[DFT-HSE06] tetragonal strontium molybdate: calculated width of the largest electronic gap close to EF = 5.256 eV, calculated highest occupied to lowest unoccupied eigenvalue gap = 5.256 eV
[RS-DDH] lithium chromate (Li2CrO4) (R-3): calculated width of the largest electronic gap close to EF = 6.182 eV, calculated highest occupied to lowest unoccupied eigenvalue gap = 6.182 eV
[DFT-PBEsol] Cs2MoOBr5 (I4mm), F_O, 1 out of 4 (remark: doubtful): calculated width of the largest electronic gap close to EF = 0.286 eV
[LDA+U] tetragonal SiS2 (I-42d): calculated width of the largest electronic gap close to EF = 2.618 eV, calculated highest occupied to lowest unoccupied eigenvalue gap = 2.618 eV
[HISS] ZnC4H2O4 (C2/c), P substituting for C (next to 1 H), 12.5% P (remark: doubtful): calculated width of the largest electronic gap close to EF = 2.596 eV
[rVV10] Ag2Ga2S3Te (C2), Br_S (site 1 of 2), 1 out of 12: calculated width of the largest electronic gap close to EF = 0.562 eV, calculated highest occupied to lowest unoccupied eigenvalue gap = 0.000 eV
[DFT-HSE06] Ru8Al15Sb (C2) (remark: doubtful: the moment doesn't fit the electron count, so bands are partly filled on this k-mesh): calculated width of the largest electronic gap close to EF = 0.264 eV, calculated highest occupied to lowest unoccupied eigenvalue gap = 0.000 eV, highest spin magnetic moment among all atomic sites = 0.279 μ_B
[DD-RSH-CAM] rutile (titania), Ca_Ti, 1 out of 16: calculated width of the largest electronic gap close to EF = 2.562 eV, calculated highest occupied to lowest unoccupied eigenvalue gap = 1.150 eV, net spin magnetization integrated over the cell = 2 μ_B, highest spin magnetic moment among all atomic sites = 0.617 μ_B [expt.: undoped TiO2 (rutile, P42/mnm): band gap = 3.02 eV (indirect)]